Computed values

compound, case, theory, lattice component of thermal conductivity (κ_l) [W/m·K], κ_L (isotopically pure) [W/m·K], κ_lat (grain size 100 nm) [W/m·K], phonon thermal diffusivity [mm²/s], isochoric volumetric heat capacity [MJ/(m³ K)], heat-capacity-weighted anharmonic phonon linewidth as a percentage of frequency
defect chalcopyrite Ga2MnSe4, calculated at 600 K, r²SCAN, 3.0, 3.1, 2.0, 1.9, 1.62, 2.1